Computed values

Formula & Symmetry & Theory & Result \\
\hline
hexagonal BaLa$_{2}$Si$_{6}$ & P6/mmm & r²SCAN & barium 5d density of states at the Fermi energy per eV per barium atom 0.44; lanthanum 5d density of states at the Fermi energy per eV per lanthanum atom 0.58; lanthanum 4f density of states at the Fermi energy per eV per lanthanum atom 0.22; silicon 3p density of states at the Fermi energy per eV per silicon atom 0.35 \\
monoclinic Sc$_{2}$Zr$_{4}$Sn$_{3}$N$_{3}$ & C2/c & r²SCAN & scandium 3d density of states at the Fermi energy per eV per scandium atom 0.46; zirconium 4d density of states at the Fermi energy per eV per zirconium atom 0.67; tin 5s density of states at the Fermi energy per eV per tin atom 0.029; tin 5p density of states at the Fermi energy per eV per tin atom 0.24; nitrogen 2p density of states at the Fermi energy per eV per nitrogen atom 0.066 \\
monoclinic Co$_{3}$Rh$_{2}$Se$_{8}$ & C2/m & r²SCAN & cobalt 3d density of states at the Fermi energy per eV per cobalt atom 0.40; rhodium 4d density of states at the Fermi energy per eV per rhodium atom 0.27; selenium 4p density of states at the Fermi energy per eV per selenium atom 0.29 \\
CaNbO3 & Pnma & r²SCAN & calcium 3d density of states at the Fermi energy per eV per calcium atom 0.067; niobium 4d density of states at the Fermi energy per eV per niobium atom 1.34; oxygen 2p density of states at the Fermi energy per eV per oxygen atom 0.075 \\